| Crystal | Space group | Functional | Result |
|---|---|---|---|
| PdSe2Cl2 | C2/m | r²SCAN+rVV10 | mh* (DOS) 0.85 m_0; effective density of states in the valence band at 300 K 2e+19 cm⁻³; E(VB) − E(VB−1) 0.43 eV |
| Rb3DyTm2O6 | C2/m | r2SCAN meta-GGA | me* (DOS) 1.3 m_0; effective density of states at the conduction band edge at 300 K 3.7e+19 cm⁻³; ΔE to next CB 0.94 eV; valence-band hole effective mass 2.3 m_0; mh* (DOS) 6.8 m_0; effective density of states in the valence band at 300 K 4.4e+20 cm⁻³ |